Q: What does PBEsol+D3 give for C4H6N4O4 (R-3)?
A: The calculated band gap is 2.43 eV.